Q: What does rev-vdW-DF2//r2SCAN+rVV10 give for the reaction Ta(NMe2)5 → Ta(NMe2)4* + NMe2* (dissociative adsorption) on clean Pt(111) (slab model with a 1.07 nm² lateral cell) (remark: r2SCAN+rVV10 missed its lab check on barriers; a higher saddle may lie on the way; crowded by its periodic images; its electronic state is in doubt; the saddle covers only a later part of the step; the saddle may be that of another motion)?
A: The Ea from an intermediate is 0.02 eV, the transition state energy with respect to the isolated reactants is -1.43 eV and the effective energy barrier (largest climb from any state to any later state on the path) is 0.02 eV.

Q: What does HSE06-D3(BJ)//r2SCAN+rVV10 give for the reaction O-ZrCl(OH)2* + H2O → O-Zr(OH)3* + HCl (co-reactant's ligand exchange; following O-H* + ZrCl4 → O-ZrCl3* + HCl and then O-ZrCl3* + H2O → O-ZrCl2(OH)* + HCl and then O-ZrCl2(OH)* + H2O → O-ZrCl(OH)2* + HCl; the grafted Zr is bonded to one O and one OH of the surface) on hydroxylated α-cristobalite SiO₂(101) (single silanols, 4.9 OH/nm²) (simulation box cross-sectional area: 1.63 nm2) (remark: not checked against measurements)?
A: The ΔE_ads of the pre-reaction complex (negative when bound) is -0.68 eV, the overall reaction energy ΔE (isolated reactants → isolated products) is 0.43 eV, the reaction energy ΔE from non-interacting reactants to adsorbed products, desorption not included is 0.05 eV and the energy change on desorption of the product molecule (adsorbed → gas) is 0.38 eV.

Q: What does LAK ΔSCF on r2SCAN geometries give for a Ga atom (with a share of the trapped electrons; neighbours O at 1.86, 1.88 and 2.03 Å; nearest metal Ga at 2.55 Å; 1.73 Å from the defect) at an O vacancy holding one H (charge -1; as H on metal; the missing O was bonded to 3 Ga; nearest metals Ga at 1.6 Å, Ga at 1.7 Å, Ga at 2.2 Å, Zn at 3.3 Å and Ga at 3.5 Å) in amorphous Ga-Zn oxide (Ga:Zn = 2:1) (remark: not checked against measurements; a learned potential made the glass; metals trap two of the electrons; without the cell's charged background, about 0.2 eV higher per unit of positive charge)?
A: The Ga 2p core-level binding energy shift relative to the Ga average in the defect-free film is -0.46 eV.

Q: What does optB88-vdW//rev-vdW-DF2 give for HCOO(ad) on a Mo(110) slab preloaded with 2.3 C5H4Et groups per nm² (slab area 1.75 × 10⁻¹⁴ cm² per cell) (remark: the same calculation in rev-vdW-DF2 missed its lab check on clean surfaces)?
A: The formation energy E_f with respect to gaseous H₂O, CH₄ and H₂ is -0.21 eV.

Q: What does r2SCAN on r2SCAN+rVV10 geometries give for a surface Ni atom (bonded to 5 Si, and to Ta of the adsorbate; 0.2 Å below the adsorbate-free surface's top heavy atom) beside intact adsorbed TaF5 on bare NiSi(010), in the setting Pnma, whose b is the shortest axis (coverage 0.89 per nm²) (remark: the thin slab distorts; the surface is metastable, as it has a lower form; partly dissociated, with a bond stretched by over 18%; at best metastable, as a reacted form is lower)?
A: The Bader charge on Ni in the ground state is -0.73 e and the final-state partial charge on Ni from Bader analysis, including the charge of the core hole is -0.34 e.

Task: estimate the optB88-vdW//rev-vdW-DF2 result for the reaction TaCp(CO)2* → TaCp(CO)* + CO* on N-terminated ε-TaN(10-11) (remark: the same calculation in rev-vdW-DF2 missed its lab check; a pose with a barely broken bond is lower).
Answer: activation energy from the adsorbed reactant 0.04 eV

Q: What does PBEsol give for monoclinic (P21/c) ZrO2 with Al on 3.12% of the cation sites and V on 3.12% of the cation sites (stress-free, one quasi-random Zr30AlVO64 cell) (remark: not checked against measurements)?
A: The orientationally averaged ε∞ is 5.38.

Task: estimate the harmonic transition-state theory on RPBE//rev-vdW-DF2 result for *CH₃CH(CH₃)O → *CH₃C(CH₃)O + *H on the Si/Ti-terminated Ti₅Si₃(0001) facet (remark: the program warned about an electronic state; the barrier may be too low, as DFT didn't follow the whole path).
Answer: lg(k_fwd/s⁻¹) at 200 °C 2.1, lg(k_fwd/s⁻¹) at 300 °C 3.9, lg(k_fwd/s⁻¹) at 400 °C 5.2 and base-10 logarithm of the per-site reverse rate constant in s⁻¹ at 300 °C and unit coverages -0.8

Q: What does r²SCAN give for an O atom (bonded to 1 Ga and 3 Zn; 3.13 Å from the defect) at an O vacancy (charge 0; the missing O was bonded to 1 In and 2 Zn; nearest metals Zn at 1.2 Å, In at 1.8 Å, Zn at 2.5 Å, Zn at 3.3 Å and Zn at 3.3 Å) in amorphous 2:1:3 indium-gallium-zinc oxide (remark: such values missed their lab check; a learned potential made the glass)?
A: The electric quadrupole coupling constant C_Q of the O-17 nucleus is -2.48 MHz and the electric-field-gradient (EFG) asymmetry η is 0.47.

Q: What does PBEsol + Kubo-Greenwood give for randomly placed Br atoms on Ru sites in elemental ruthenium (Ru) (P6₃/mmc) (N_defects/N_sites = 6.2/100, static ions, directional average)?
A: The residual electrical resistivity is 53.8 micro-ohm cm and the ratio of residual resistivity ρ0 to defect content is 8.6 μΩ cm per % of sites.

Task: estimate the r²SCAN result for a Ga atom (with a share of the trapped electrons; neighbours O at 1.86, 1.87 and 1.92 Å; nearest metal Ga at 2.62 Å; 1.56 Å from the defect) at an O vacancy (charge 0; the missing O was bonded to 3 Ga and 1 Zn; nearest metals Ga at 1.6 Å, Ga at 1.7 Å, Ga at 2.1 Å, Zn at 2.4 Å and Ga at 3.1 Å) in non-crystalline Ga-Zn oxide of metal composition Ga:Zn = 1:2 (remark: a learned potential made the glass).
Answer: ns(defect) − ns(no defect) within the same atom's sphere 0.07

Q: What does r2SCAN ΔSCF give for Al on La's site next to Ge on La's site in hexagonal La2O3 (P-3m1) (charge -3, atom: Ge with 2 O at 1.96 to 2.09 Å and 1 La at 3.24 Å, part of the defect) (remark: such values missed their lab check)?
A: The Ge 2p XPS chemical shift vs. Ge on the La site (q = +1) is -2.76 eV, the initial-state Ge 2p binding-energy shift with respect to the Ge_La defect with charge +1 is -1.91 eV and the core-hole screening contribution to the Ge 2p binding-energy shift with respect to substitutional Ge_La with charge +1 is -0.85 eV.

Q: What does rev-vdW-DF2 on r2SCAN+rVV10 geometries give for one Kr atom in amorphous Zr2Al2O7 (at one cell's lowest site, centred 1.58 Å from the nearest atom of the undisturbed glass, closest contact Kr to O 2.58 Å) (remark: not checked against measurements; a learned potential made the glass; bonds of the glass change)?
A: The insertion energy (from the gas phase, negative when bound) is 3.10 eV.

Q: What does LAK on r2SCAN geometries give for BN in the cubic F-43m structure with 3.12% of the N atoms replaced by Ge (2.7×10²¹ cm⁻³) (ordered doping, neutral 3m-symmetry centers, lattice parameters constrained to undoped r2SCAN values, excluding spin-orbit coupling) (remark: not checked against measurements; another form is close in energy, and other methods may prefer it)?
A: The computed mean energy of the second-lowest minority-spin Ge p level in the gap (above the valence band edge) is 3.24 eV, the computed bottom of the second-lowest minority-spin Ge p level in the gap (above the valence band edge) is 2.97 eV, the computed top of the second-lowest minority-spin Ge p level in the gap (above the valence band edge) is 3.46 eV, the filling of the second-lowest minority-spin Ge p level in the gap is 0.0 % and the share on Ge of the second-lowest minority-spin Ge p level in the gap is 35 %.

Q: What does LAK on r2SCAN geometries give for an O atom (bonded to 1 In, 1 Ga and 1 Zn; 2.96 Å from the defect) at an O vacancy (charge +2; the missing O was bonded to 3 In; nearest metals In at 2.0 Å, In at 2.3 Å, In at 2.4 Å, Ga at 3.1 Å and Ga at 3.4 Å) in amorphous 3:2:1 indium-gallium-zinc oxide (remark: such values missed their lab check; a learned potential made the glass)?
A: The electric quadrupole coupling constant C_Q of the O-17 nucleus is 4.82 MHz.

Q: What does PBEsol give for the band of the bend of OH bonded to Al and Hf (the higher in wavenumber of 2 such; one mode per cell) at the reacting site after the step O-H* + AlEt3 → O-AlEt2* + C2H6 on hydroxylated monoclinic HfO2(-111), with 2.3 terminal OH and 2.3 bridging OH per nm² (1.3 nm² cell) (remark: not checked against measurements; the product may have lower forms)?
A: The IR intensity per cell from the dynamic dipole normal to the surface is 49 km/mol.